Relaxed structures from a DFT study of interstitial Cr in Mg3CdTe4 (P-43m)

They can include metastable forms and reference structures, such as a clean host or a free molecule. Learned potentials proposed many of the starting structures, and made any amorphous part.

A periodic cell (Cd6CrMg18Te24, charge +4, atomic moments summing to 2 μB), relaxed in r2SCAN+rVV10:
49
Lattice="6.4584 -6.4584 6.4584 6.4584 -6.4584 -6.4584 6.4584 12.9167 0" pbc="T T T"
Te 8.197 -4.71 -4.787
Te 11.215 -1.702 -4.765
Te 11.288 4.839 -4.755
Mg 9.683 -6.68 -3.259
Mg 6.206 -3.257 -3.26
Cr 9.705 -3.215 -3.28
Mg 9.71 0.255 -3.242
Mg 12.93 3.238 -3.222
Mg 9.649 6.469 -3.232
Te 11.216 -4.714 -1.79
Te 8.182 -1.723 -1.795
Te 4.863 1.6 -1.728
Te 11.296 -11.212 -1.62
Te 1.683 -1.656 -1.623
Te 14.614 -1.568 -1.602
Te 11.336 1.661 -1.608
Te 8.109 4.777 -1.634
Te 14.529 4.822 -1.619
Te 11.253 8.046 -1.609
Mg 3.257 3.261 -0.267
Cd 6.78 6.766 -0.289
Mg 16.19 -3.164 0.012
Cd 12.967 0.04 0.006
Mg 16.073 3.191 -0.01
Mg 9.788 3.3 -0.011
Cd 12.894 6.431 -0.001
Mg 9.676 9.639 0.004
Mg 9.696 -3.219 0.169
Cd 13.186 -6.732 0.282
Cd 6.207 0.296 0.285
Te 11.186 -8.066 1.588
Te 8.074 -4.847 1.607
Te 14.525 -4.733 1.594
Te 4.871 -1.706 1.596
Te 11.315 -1.588 1.608
Te 8.21 1.641 1.584
Te 14.543 1.643 1.665
Te 11.313 4.848 1.668
Te 8.115 8.102 1.7
Mg 9.622 -6.45 3.22
Mg 6.495 -3.276 3.216
Mg 12.902 -3.161 3.21
Mg 9.769 0.023 3.213
Mg 12.924 3.239 3.223
Mg 6.74 3.276 3.213
Mg 9.75 6.479 3.234
Te 8.076 -1.571 4.73
Te 11.258 1.671 4.842
Cd 12.623 6.162 6.167

A periodic cell (Cd6CrMg18Te24, charge +2, atomic moments summing to 3.3 μB), relaxed in r2SCAN+rVV10:
49
Lattice="6.4584 -6.4584 6.4584 6.4584 -6.4584 -6.4584 6.4584 12.9167 0" pbc="T T T"
Te 8.07 -4.872 -4.806
Te 11.304 -1.643 -4.8
Te 11.266 4.788 -4.796
Mg 9.698 -6.646 -3.276
Mg 6.286 -3.267 -3.273
Cr 9.692 -3.264 -3.269
Mg 9.684 0.128 -3.272
Mg 12.918 3.196 -3.241
Mg 9.646 6.423 -3.239
Te 11.316 -4.868 -1.75
Te 8.061 -1.643 -1.744
Te 4.808 1.607 -1.689
Te 14.597 -1.633 -1.648
Te 11.303 1.614 -1.642
Te 8.085 4.749 -1.645
Te 14.543 4.777 -1.649
Te 11.255 8.026 -1.645
Te 8.116 11.248 -1.646
Mg 3.236 3.198 -0.076
Cd 6.618 6.56 -0.119
Mg 9.695 -3.256 -0.005
Mg 16.171 -3.23 -0.025
Cd 12.945 -0.018 -0.03
Cd 6.363 0.081 0.046
Mg 9.741 3.224 -0.017
Mg 16.105 3.171 -0.02
Cd 12.909 6.408 -0.031
Mg 9.677 9.624 -0.024
Cd 13.041 -6.615 0.056
Te 11.221 -8.084 1.571
Te 8.096 -4.855 1.56
Te 14.514 -4.796 1.573
Te 4.867 -1.715 1.569
Te 11.29 -1.658 1.565
Te 8.159 1.574 1.575
Te 14.539 1.598 1.629
Te 11.308 4.799 1.63
Te 8.121 8.066 1.666
Mg 9.641 -6.468 3.194
Mg 6.494 -3.289 3.185
Mg 12.883 -3.227 3.193
Mg 9.743 -0.039 3.192
Mg 6.639 3.209 3.186
Mg 12.92 3.196 3.219
Mg 9.748 6.436 3.221
Te 4.853 -4.813 4.821
Te 8.122 -1.669 4.76
Te 11.277 1.598 4.821
Cd 12.785 6.287 6.338

A periodic cell (Cd6CrMg18Te24, atomic moments summing to 3.3 μB), relaxed in r2SCAN+rVV10:
49
Lattice="6.4584 -6.4584 6.4584 6.4584 -6.4584 -6.4584 6.4584 12.9167 0" pbc="T T T"
Te 11.341 -1.547 -4.819
Te 8.07 1.616 -4.761
Te 11.198 4.82 -4.819
Te 8.349 -4.589 -4.594
Mg 12.87 3.266 -3.263
Mg 6.391 -3.22 -3.203
Mg 12.897 -3.214 -3.232
Mg 9.704 0.006 -3.202
Mg 9.633 6.433 -3.23
Mg 9.742 -6.441 -3.109
Te 1.88 -1.864 -1.873
Te 17.686 1.627 -1.651
Te 11.36 -4.824 -1.569
Te 8.092 -1.649 -1.639
Te 14.538 -1.647 -1.636
Te 4.762 1.574 -1.583
Te 11.296 1.642 -1.621
Te 8.046 4.809 -1.622
Te 14.562 4.789 -1.648
Te 11.341 7.978 -1.647
Cd 13.01 -6.483 -0.007
Mg 9.688 -3.243 -0.007
Mg 16.087 -3.234 0.042
Cd 0.023 -0.015 0.009
Cr 2.695 -0.028 0.028
Cd 6.559 0.006 0.01
Cd 12.924 -0.012 0
Mg 9.695 3.248 -0.015
Mg 16.119 3.182 -0.003
Mg 3.282 3.358 0.016
Cd 12.974 6.398 0.015
Cd 6.495 6.527 -0.011
Mg 9.764 9.565 -0.043
Te 11.331 -8.122 1.544
Te 8.076 -4.81 1.635
Te 4.784 -1.592 1.587
Te 11.271 -1.645 1.631
Te 14.505 1.628 1.649
Te 8.109 1.669 1.647
Te 11.255 4.849 1.636
Te 8.099 8.139 1.635
Mg 9.738 -6.487 3.093
Mg 6.403 -3.258 3.246
Mg 12.868 -3.24 3.248
Mg 9.704 0.015 3.213
Mg 12.834 3.211 3.213
Mg 9.646 6.469 3.234
Te 8.11 -1.649 4.761
Te 11.241 1.649 4.852

A periodic cell (Cd6CrMg18Te24, charge +1, atomic moments summing to 3.9 μB), relaxed in r2SCAN+rVV10:
49
Lattice="6.4584 -6.4584 6.4584 6.4584 -6.4584 -6.4584 6.4584 12.9167 0" pbc="T T T"
Te 8.069 -4.885 -4.889
Te 8.095 1.628 -4.853
Te 11.275 4.789 -4.829
Mg 9.689 -6.545 -3.26
Mg 6.406 -3.269 -3.26
Cr 9.699 -3.27 -3.257
Mg 9.694 0.023 -3.26
Mg 9.676 6.434 -3.256
Mg 12.917 3.199 -3.247
Te 14.568 -1.652 -1.66
Te 4.826 1.603 -1.686
Te 11.291 1.605 -1.655
Te 8.106 4.773 -1.665
Te 14.553 4.788 -1.658
Te 11.281 8.048 -1.658
Te 11.324 -4.892 -1.641
Te 8.065 -1.635 -1.645
Mg 3.233 3.2 -0.08
Cd 6.562 6.52 -0.112
Mg 9.697 -3.259 0.006
Mg 16.154 -3.245 -0.03
Cd 12.934 -0.022 -0.034
Mg 9.716 3.21 -0.023
Mg 16.132 3.189 -0.025
Cd 12.917 6.416 -0.035
Mg 9.692 9.64 -0.03
Cd 13.008 -6.578 0.055
Cd 6.387 0.054 0.051
Te 11.263 -8.123 1.604
Te 8.095 -4.864 1.59
Te 4.832 -1.687 1.601
Te 11.294 -1.654 1.593
Te 8.123 1.609 1.606
Te 14.55 1.604 1.61
Te 4.856 4.824 1.572
Te 11.295 4.798 1.613
Te 8.108 8.072 1.633
Mg 9.673 -6.484 3.195
Mg 6.476 -3.275 3.188
Mg 12.911 -3.242 3.194
Mg 9.714 -0.03 3.192
Mg 6.518 3.208 3.202
Mg 12.921 3.199 3.196
Mg 9.71 6.427 3.204
Te 8.103 -1.662 4.767
Te 11.276 1.613 4.796
Te 14.571 4.78 4.793
Te 11.287 8.084 4.795
Cd 12.828 6.332 6.343

A periodic cell (Cd6CrMg18Te24, charge +3, atomic moments summing to 2.7 μB), relaxed in r2SCAN+rVV10:
49
Lattice="6.4584 -6.4584 6.4584 6.4584 -6.4584 -6.4584 6.4584 12.9167 0" pbc="T T T"
Te 11.294 4.854 -4.76
Te 8.139 -4.702 -4.744
Te 11.28 -1.712 -4.749
Mg 9.697 -6.592 -3.257
Mg 6.202 -3.218 -3.262
Mg 9.7 0.161 -3.259
Cr 9.699 -3.193 -3.186
Mg 12.928 3.241 -3.217
Mg 9.639 6.474 -3.227
Te 11.324 -4.764 -1.746
Te 8.058 -1.646 -1.722
Te 4.83 1.626 -1.69
Te 11.301 -11.2 -1.623
Te 8.085 -8.078 -1.641
Te 1.68 -1.637 -1.624
Te 14.636 -1.585 -1.609
Te 11.316 1.64 -1.639
Te 8.108 4.764 -1.639
Te 11.233 8.068 -1.61
Mg 3.247 3.247 -0.152
Cd 6.715 6.671 -0.213
Mg 16.194 -3.18 0.026
Cd 12.957 0.026 -0.018
Mg 16.08 3.221 -0.005
Mg 9.777 3.262 -0.009
Cd 12.902 6.445 -0.018
Mg 9.667 9.655 0.024
Cd 13.092 -6.609 0.129
Mg 9.7 -3.219 0.087
Cd 6.322 0.153 0.122
Te 11.195 -8.02 1.57
Te 8.072 -4.816 1.59
Te 14.533 -4.762 1.602
Te 4.854 -1.671 1.603
Te 11.318 -1.614 1.591
Te 8.201 1.593 1.568
Te 14.537 1.642 1.645
Te 11.317 4.838 1.65
Te 8.106 8.087 1.703
Mg 9.626 -6.418 3.21
Mg 6.495 -3.237 3.206
Mg 12.893 -3.194 3.209
Mg 9.773 0 3.207
Mg 6.747 3.246 3.199
Mg 12.926 3.236 3.233
Mg 9.766 6.475 3.237
Te 8.113 -1.599 4.757
Te 11.271 1.65 4.849
Cd 12.686 6.241 6.226

A periodic cell (Cd6CrMg18Te24, charge +3, atomic moments summing to 2.8 μB), relaxed in r2SCAN+rVV10:
49
Lattice="6.4584 -6.4584 6.4584 6.4584 -6.4584 -6.4584 6.4584 12.9167 0" pbc="T T T"
Te 8.243 1.488 -4.961
Te 11.225 4.729 -4.835
Te 7.956 -4.976 -4.673
Mg 12.875 -3.19 -3.254
Mg 9.722 -0.08 -3.251
Mg 9.657 6.443 -3.298
Mg 12.874 3.244 -3.152
Mg 9.698 -6.501 -3.148
Mg 6.392 -3.276 -3.131
Te 4.786 1.835 -1.672
Te 7.858 4.819 -1.69
Te 11.31 -4.794 -1.622
Te 8.117 -1.654 -1.631
Te 14.514 -1.639 -1.641
Te 11.252 1.559 -1.617
Te 14.548 4.795 -1.587
Te 11.198 8.008 -1.596
Te 8.09 11.28 -1.63
Mg 16.165 -3.273 -0.104
Cd 6.453 0.006 -0.073
Mg 9.674 3.252 -0.064
Mg 9.753 -9.651 0.009
Cd 12.922 -6.491 -0.045
Mg 9.669 -3.266 0.05
Mg 3.28 -3.177 -0.004
Cd 19.312 -0.072 0.002
Cd 12.981 0.049 0.042
Cd 12.873 6.394 0.001
Mg 2.985 2.992 0.171
Cd 6.695 6.665 0.207
Te 4.809 4.794 1.367
Te 7.966 1.766 1.501
Te 8.063 -4.865 1.585
Te 4.872 -1.563 1.633
Te 14.604 1.662 1.61
Te 11.35 -8.065 1.669
Te 11.225 4.778 1.657
Te 11.309 -1.633 1.84
Te 8.221 8.22 1.783
Mg 13.1 -3.469 3.009
Mg 9.501 0.185 2.999
Mg 6.505 -3.249 3.147
Mg 9.631 -6.458 3.168
Mg 12.97 3.223 3.168
Mg 9.759 6.465 3.319
Te 4.911 -4.766 4.844
Te 8.324 -1.649 4.781
Cr 11.308 -1.624 4.815
Te 11.332 1.399 4.76

A periodic cell (Cd6CrMg18Te24, charge +2, atomic moments summing to 3.4 μB), relaxed in r2SCAN+rVV10:
49
Lattice="6.4584 -6.4584 6.4584 6.4584 -6.4584 -6.4584 6.4584 12.9167 0" pbc="T T T"
Te 8.122 -4.926 -4.927
Te 8.144 1.623 -4.807
Te 11.259 4.886 -4.767
Mg 9.69 -6.483 -3.277
Mg 6.66 -3.33 -3.331
Mg 9.772 -0.007 -3.283
Mg 12.895 -3.241 -3.179
Mg 6.505 3.18 -3.233
Mg 9.615 6.534 -3.247
Mg 12.842 3.269 -3.136
Te 8.155 -1.656 -1.684
Te 4.846 1.404 -1.66
Te 11.208 -11.176 -1.628
Te 8.085 -8.032 -1.614
Te 11.304 -4.932 -1.627
Te 4.753 -4.571 -1.642
Cr 4.75 -1.583 -1.607
Te 14.527 -1.647 -1.595
Te 11.252 1.609 -1.583
Te 8.089 4.837 -1.633
Mg 3.229 3.155 -0.062
Cd 6.412 -6.372 -0.05
Mg 9.794 -3.223 -0.038
Mg 16.151 -3.192 0.036
Cd 12.89 -0.032 0.03
Cd 19.246 0.019 -0.047
Mg 9.71 3.28 0.001
Cd 6.393 6.411 -0.023
Cd 12.974 -6.463 0.075
Cd 6.773 0.069 0.076
Mg 16.083 3.276 0.087
Mg 9.352 9.572 0.115
Te 4.772 -1.622 1.372
Te 7.994 -4.658 1.519
Te 14.479 1.666 1.634
Te 4.807 4.721 1.593
Te 11.259 4.941 1.613
Te 11.285 -1.673 1.701
Te 8.19 1.697 1.732
Te 7.916 8.013 1.755
Te 11.269 -8.056 1.865
Mg 9.419 -6.299 3.094
Mg 6.365 -3.171 3.18
Mg 12.831 3.253 3.179
Mg 9.714 -0.028 3.311
Mg 9.642 6.469 3.293
Te 8.041 -1.679 4.829
Te 14.507 4.859 4.795
Te 11.276 1.672 4.854

A periodic cell (Cd6CrMg18Te24, charge +2, atomic moments summing to 3.3 μB), relaxed in r2SCAN+rVV10 with forces of up to 0.12 eV/Å left:
49
Lattice="6.4584 -6.4584 6.4584 6.4584 -6.4584 -6.4584 6.4584 12.9167 0" pbc="T T T"
Te 8.099 -4.89 -4.901
Te 11.274 -1.677 -4.829
Te 8.081 1.606 -4.793
Te 11.251 4.824 -4.808
Mg 6.443 -3.244 -3.461
Mg 9.774 0.033 -3.3
Mg 9.588 6.417 -3.295
Mg 9.594 -6.438 -3.174
Mg 6.497 3.249 -3.22
Mg 12.844 3.19 -3.234
Te 11.318 -4.881 -1.693
Te 4.818 -4.738 -1.655
Te 4.827 1.645 -1.661
Te 14.505 4.793 -1.656
Te 8.069 -1.76 -1.643
Te 14.551 -1.667 -1.639
Te 11.264 1.59 -1.597
Te 17.67 1.615 -1.626
Te 8.089 4.848 -1.604
Mg 9.458 9.689 -0.059
Cd 12.955 -6.454 -0.012
Mg 9.879 -3.257 -0.012
Cr 6.425 -3.208 -0.004
Mg 16.124 -3.247 0.015
Cd 12.955 -0.027 -0.009
Cd 19.298 -0.034 -0.024
Cd 6.455 0.062 -0.026
Mg 3.23 3.221 -0.015
Mg 9.668 3.216 -0.017
Mg 16.096 3.219 -0.004
Cd 12.886 6.37 -0.018
Cd 6.396 6.457 -0.016
Te 11.235 -8.05 1.566
Te 8.057 -4.747 1.609
Te 4.775 -1.711 1.605
Te 11.316 -1.632 1.649
Te 8.094 1.6 1.618
Te 14.518 1.653 1.637
Te 11.229 4.84 1.616
Te 8.027 8.077 1.63
Mg 9.7 -0.006 3.217
Mg 6.483 3.222 3.204
Mg 12.838 3.215 3.192
Mg 9.629 6.451 3.216
Mg 9.731 -6.481 3.263
Mg 6.421 -3.227 3.389
Te 14.468 4.867 4.734
Te 8.114 -1.629 4.824
Te 11.247 1.639 4.821

A periodic cell (Cd6CrMg18Te24, charge +1, atomic moments summing to 3.9 μB), relaxed in r2SCAN+rVV10 with forces of up to 0.16 eV/Å left:
49
Lattice="6.4584 -6.4584 6.4584 6.4584 -6.4584 -6.4584 6.4584 12.9167 0" pbc="T T T"
Te 11.285 -1.597 -4.855
Te 8.105 1.645 -4.853
Te 11.335 4.842 -4.851
Te 8.12 -4.794 -4.849
Mg 6.503 -3.204 -3.251
Mg 9.7 -6.422 -3.246
Mg 9.699 0.028 -3.243
Mg 6.472 3.182 -3.238
Mg 12.955 3.25 -3.241
Mg 9.796 6.49 -3.248
Te 14.565 -1.621 -1.668
Te 11.294 1.669 -1.657
Te 8.133 4.84 -1.668
Te 8.107 -8.06 -1.649
Te 4.861 -4.775 -1.646
Te 11.293 -4.783 -1.645
Te 8.115 -1.595 -1.644
Te 4.819 1.661 -1.642
Mg 9.766 -9.6 -0.063
Cd 12.934 0.019 -0.071
Cd 6.492 -6.41 -0.02
Cd 12.909 -6.439 -0.025
Mg 3.248 -3.198 -0.023
Mg 9.662 -3.233 -0.041
Mg 16.115 -3.147 0.041
Cd 6.436 0.003 -0.024
Mg 9.743 3.221 0.034
Mg 3.231 3.269 -0.026
Cd 6.46 6.497 0.015
Te 11.305 -8.064 1.641
Te 8.109 -4.786 1.635
Te 4.821 -1.612 1.628
Te 8.061 1.678 1.592
Te 14.585 1.654 1.62
Te 11.297 4.877 1.603
Te 8.111 8.119 1.604
Te 11.295 -1.593 1.656
Mg 9.699 -6.43 3.208
Mg 6.455 -3.2 3.211
Mg 9.604 0.043 3.2
Mg 6.442 3.264 3.202
Mg 12.938 3.315 3.2
Mg 9.695 6.49 3.207
Cr 12.934 0.056 3.261
Te 8.117 -8.066 4.804
Te 4.832 -4.808 4.805
Te 8.086 -1.61 4.806
Te 11.255 1.688 4.786
Cd 6.494 -6.419 6.43

A periodic cell (Cd6CrMg18Te24, atomic moments summing to 3.3 μB), relaxed in r2SCAN+rVV10:
49
Lattice="6.4584 -6.4584 6.4584 6.4584 -6.4584 -6.4584 6.4584 12.9167 0" pbc="T T T"
Te 8.111 -4.899 -4.936
Te 11.285 -1.637 -4.842
Te 8.105 1.648 -4.835
Te 11.272 4.798 -4.811
Mg 6.515 -3.272 -3.37
Mg 9.755 0.068 -3.264
Mg 9.714 6.511 -3.262
Mg 9.688 -6.395 -3.221
Mg 12.935 3.223 -3.245
Te 8.357 -1.873 -1.87
Te 4.75 1.831 -1.811
Te 8.109 -8.085 -1.659
Te 11.401 -4.886 -1.666
Te 14.558 -1.652 -1.674
Te 8.14 4.872 -1.671
Te 4.88 -4.754 -1.623
Te 17.721 1.537 -1.583
Te 11.301 1.675 -1.626
Cd 6.229 -0.048 -0.278
Cd 12.95 0.007 -0.058
Cd 6.388 6.413 -0.084
Mg 9.71 -9.678 -0.024
Cd 12.975 -6.501 0.009
Mg 9.859 -3.283 -0.049
Mg 16.151 -3.236 -0.03
Cr 6.471 -2.695 -0.024
Mg 9.64 3.219 0.002
Mg 3.224 3.267 -0.025
Cd 12.899 6.371 -0.026
Mg 9.586 9.664 0
Cd 6.465 12.789 -0.032
Te 8.04 -4.756 1.539
Te 7.98 1.586 1.478
Te 11.282 -8.077 1.624
Te 11.293 -1.575 1.583
Te 14.563 1.652 1.601
Te 11.246 4.824 1.623
Te 8.005 8.036 1.579
Te 4.63 -1.887 1.865
Mg 9.599 0.043 3.105
Mg 9.69 -6.394 3.178
Mg 12.965 -3.124 3.154
Mg 6.505 3.207 3.154
Mg 12.888 3.207 3.188
Mg 9.65 6.478 3.193
Mg 6.44 -3.309 3.361
Te 8.115 -8.108 4.729
Te 8.105 -1.623 4.784
Te 11.23 1.619 4.755

A periodic cell (Cd6CrMg18Te24, charge +3, atomic moments summing to 2.7 μB), relaxed in r2SCAN+rVV10:
49
Lattice="6.4584 -6.4584 6.4584 6.4584 -6.4584 -6.4584 6.4584 12.9167 0" pbc="T T T"
Cd 12.667 6.185 -6.203
Te 8.09 -4.856 -5.052
Te 8.037 1.493 -4.785
Te 11.408 -1.556 -4.637
Te 11.141 4.63 -4.629
Mg 9.648 -6.437 -3.218
Mg 6.48 -3.331 -3.215
Mg 12.982 -3.253 -3.102
Mg 9.67 -0.026 -3.111
Mg 12.945 3.139 -3.113
Mg 9.604 6.39 -3.101
Te 8.115 -8.084 -1.595
Te 11.255 -4.871 -1.598
Te 8.064 -1.741 -1.588
Te 14.636 -1.619 -1.568
Te 4.584 1.571 -1.629
Te 8.005 4.696 -1.576
Te 11.302 8.037 -1.598
Te 11.285 1.581 -1.542
Mg 9.65 9.667 -0.061
Cd 12.92 -6.536 -0.042
Mg 16.085 -3.35 0.037
Cd 6.451 -0.051 -0.009
Cd 12.966 -0.016 0.044
Mg 9.624 3.122 0.043
Mg 16.147 3.147 -0.029
Cd 6.516 6.453 0.042
Mg 9.706 -3.263 0.091
Cd 12.847 6.342 0.067
Mg 3.463 3.395 0.206
Te 11.394 -8.283 1.537
Te 4.664 -1.556 1.536
Te 11.31 -1.665 1.629
Te 11.226 4.73 1.641
Te 8.022 1.535 1.697
Te 14.602 1.618 1.693
Te 8.142 8.118 1.662
Te 8.055 -4.894 1.871
Mg 9.858 -6.708 3.038
Mg 6.272 -3.057 3.04
Mg 12.861 -3.288 3.198
Mg 9.743 -0.062 3.202
Mg 12.854 3.17 3.206
Mg 9.721 6.409 3.197
Te 8.027 -7.919 4.801
Te 5.055 -4.881 4.812
Te 8.123 -1.902 4.82
Cr 8.05 -4.903 4.857
Te 11.28 1.568 4.871

A periodic cell (Cd6CrMg18Te24, charge +2, atomic moments summing to 3.4 μB), relaxed in r2SCAN+rVV10:
49
Lattice="6.4584 -6.4584 6.4584 6.4584 -6.4584 -6.4584 6.4584 12.9167 0" pbc="T T T"
Te 8.035 -4.662 -4.905
Te 11.283 4.962 -4.831
Te 11.309 -1.66 -4.738
Te 8.235 1.721 -4.697
Mg 9.444 -6.317 -3.323
Mg 6.406 -3.169 -3.251
Mg 12.844 3.269 -3.26
Mg 6.469 3.234 -3.155
Mg 9.745 -0.018 -3.118
Mg 9.668 6.491 -3.15
Te 11.253 -11.015 -1.621
Te 8.054 -8.053 -1.642
Cr 11.346 -8.032 -1.586
Te 11.343 -5.049 -1.639
Te 4.778 -4.704 -1.605
Te 8.074 -1.67 -1.603
Te 1.657 -1.558 -1.591
Te 14.567 -1.604 -1.612
Te 4.877 1.541 -1.604
Te 11.302 1.686 -1.578
Te 8.098 4.831 -1.575
Cd 12.9 -12.811 -0.027
Mg 9.726 -3.296 -0.043
Mg 16.201 -3.16 0.009
Cd 12.882 -0.026 0.007
Mg 3.356 3.244 -0.013
Cd 12.8 6.473 -0.03
Cd 13.264 -6.359 0.122
Mg 3.193 -3.17 0.107
Cd 6.543 0.005 0.1
Mg 15.848 3.151 0.118
Mg 9.72 3.284 0.058
Cd 6.459 6.439 0.053
Te 11.277 -8.075 1.399
Te 8.163 -4.939 1.533
Te 11.297 -1.726 1.617
Te 8.172 1.636 1.672
Te 11.277 4.9 1.723
Te 8.04 8.145 1.656
Te 14.416 1.585 1.765
Te 4.849 -1.592 1.887
Mg 6.697 -3.347 3.12
Mg 9.729 -6.476 3.205
Mg 9.79 -0.002 3.196
Mg 6.531 3.191 3.245
Mg 9.633 6.557 3.238
Mg 12.874 3.281 3.343
Te 8.158 -1.652 4.796
Te 11.279 1.616 4.888

A periodic cell (Cd6CrMg18Te24, charge +2, atomic moments summing to 3.3 μB), relaxed in r2SCAN+rVV10 with forces of up to 0.12 eV/Å left:
49
Lattice="6.4584 -6.4584 6.4584 6.4584 -6.4584 -6.4584 6.4584 12.9167 0" pbc="T T T"
Te 11.227 -1.622 -4.755
Te 8.028 -4.823 -4.73
Te 7.999 1.639 -4.748
Te 11.205 4.824 -4.722
Cr 12.828 6.467 -3.264
Mg 9.841 -6.455 -3.231
Mg 12.897 -3.2 -3.194
Mg 6.382 -3.012 -3.249
Mg 9.628 0.019 -3.197
Mg 12.87 3.031 -3.232
Mg 9.435 6.489 -3.203
Te 14.485 4.847 -1.743
Te 11.236 8.108 -1.717
Te 11.254 -4.778 -1.602
Te 8.044 -1.601 -1.601
Te 14.507 -1.596 -1.581
Te 4.73 1.615 -1.574
Te 11.209 1.623 -1.581
Te 17.676 1.647 -1.629
Te 7.992 4.799 -1.604
Cd 12.872 -6.419 0.018
Mg 15.973 -3.31 -0.006
Mg 9.633 -3.203 0.017
Cd 6.435 0.041 0.029
Cd 12.815 -0.031 0.047
Cd 19.296 0.006 -0.042
Mg 9.601 3.222 0.021
Mg 16.113 3.186 0.036
Mg 3.248 3.328 -0.011
Cd 6.357 6.428 0.007
Cd 12.868 6.464 0.073
Mg 9.555 9.753 0.05
Te 11.151 -8.026 1.6
Te 8.039 -4.814 1.63
Te 4.818 -1.679 1.604
Te 14.434 1.688 1.618
Te 11.217 4.83 1.616
Te 8.075 8.031 1.603
Te 11.187 -1.628 1.685
Te 8.04 1.646 1.681
Mg 6.432 -3.238 3.249
Mg 12.802 3.242 3.247
Mg 9.65 6.431 3.248
Mg 9.598 -6.424 3.261
Mg 12.792 -3.231 3.269
Mg 9.613 0.01 3.279
Te 14.464 4.828 4.831
Te 8.013 -1.638 4.872
Te 11.211 1.656 4.877

A periodic cell (Cd6CrMg18Te24, charge +1, atomic moments summing to 3.9 μB), relaxed in r2SCAN+rVV10 with forces of up to 0.14 eV/Å left:
49
Lattice="6.4584 -6.4584 6.4584 6.4584 -6.4584 -6.4584 6.4584 12.9167 0" pbc="T T T"
Te 8.067 -4.833 -4.822
Te 11.235 -1.625 -4.832
Te 8.027 1.628 -4.802
Te 11.251 4.823 -4.823
Mg 9.667 -6.466 -3.237
Mg 6.443 -3.221 -3.235
Mg 12.858 -3.236 -3.241
Mg 9.645 0 -3.235
Mg 12.884 3.236 -3.158
Mg 9.594 6.49 -3.192
Te 11.266 8.076 -1.664
Te 11.233 -4.819 -1.639
Te 8.071 -1.64 -1.639
Te 14.475 -1.622 -1.647
Te 4.774 1.62 -1.612
Te 11.22 1.641 -1.638
Te 17.685 1.645 -1.646
Te 8.032 4.819 -1.64
Te 14.539 4.829 -1.629
Cd 12.885 -12.855 -0.013
Cd 12.846 -6.445 0.007
Mg 3.276 -3.24 -0.011
Mg 9.645 -3.239 0.002
Mg 16.01 -3.208 0.018
Cd 6.439 -0.012 -0.013
Cd 12.838 0.002 -0.008
Mg 3.185 3.229 -0.002
Mg 9.629 3.229 -0.005
Mg 16.11 3.234 0.014
Cd 6.392 6.434 -0.02
Cd 12.902 6.464 -0.012
Cr 6.401 9.623 -0.037
Te 11.242 -8.103 1.648
Te 8.05 -4.828 1.644
Te 4.802 -1.633 1.632
Te 11.238 -1.641 1.637
Te 8.043 1.644 1.63
Te 14.506 1.618 1.612
Te 11.227 4.845 1.597
Te 8.061 8.11 1.638
Mg 12.857 3.226 3.138
Mg 9.68 -6.432 3.201
Mg 6.426 -3.225 3.231
Mg 12.844 -3.246 3.236
Mg 9.568 -0.067 3.18
Mg 9.676 6.41 3.265
Te 11.181 1.66 4.79
Te 14.505 4.787 4.818
Te 8.031 -1.635 4.852

A periodic cell (Cd6CrMg18Te24, charge +1, atomic moments summing to 3.9 μB), relaxed in r2SCAN+rVV10 with forces of up to 0.13 eV/Å left:
49
Lattice="6.4584 -6.4584 6.4584 6.4584 -6.4584 -6.4584 6.4584 12.9167 0" pbc="T T T"
Te 8.15 -4.848 -4.781
Te 11.317 -1.681 -4.787
Te 8.172 1.586 -4.811
Te 11.373 4.764 -4.811
Mg 9.751 -6.48 -3.205
Mg 6.512 -3.262 -3.202
Mg 9.74 -0.04 -3.186
Mg 6.503 3.102 -3.215
Mg 12.996 3.184 -3.194
Mg 9.851 6.422 -3.203
Te 8.153 -8.115 -1.618
Te 11.354 -4.86 -1.604
Te 4.9 -4.846 -1.586
Te 1.701 -1.662 -1.596
Te 8.128 -1.652 -1.607
Te 14.618 -1.672 -1.619
Te 4.867 1.599 -1.591
Te 11.341 1.603 -1.604
Te 8.154 4.809 -1.648
Mg 9.821 -9.657 -0.045
Cd 6.548 -6.475 0.03
Cd 12.972 -6.498 0.033
Mg 3.291 -3.259 0.031
Mg 9.693 -3.303 -0.043
Mg 16.183 -3.235 0.045
Cd 0.08 -0.025 0.042
Cd 6.485 -0.045 0.039
Cd 12.99 -0.033 -0.018
Mg 3.266 3.195 0.027
Mg 9.766 3.179 0.042
Cd 6.505 6.417 0.117
Te 8.126 1.62 1.637
Te 11.342 4.803 1.638
Te 11.342 -8.116 1.674
Te 8.167 -4.847 1.67
Te 4.871 -1.672 1.676
Te 11.3 -1.704 1.651
Te 14.665 1.634 1.652
Te 8.167 8.054 1.667
Cr 12.981 -0.014 3.149
Mg 6.514 -3.266 3.247
Mg 9.648 -0.038 3.242
Mg 12.987 3.269 3.245
Mg 9.741 -6.49 3.263
Mg 6.506 3.197 3.257
Mg 9.764 6.425 3.254
Te 4.904 -4.875 4.849
Te 11.337 1.59 4.833
Te 8.132 -1.675 4.855
